Q: What does revPBE give for luzonite-type Ga0.75In0.25N?
A: The formation enthalpy is -0.3 eV atom⁻¹.

Task: estimate the GGA-PBE result for LiGa2 (space group Fm-3m).
Answer: formation enthalpy 0.0 eV atom⁻¹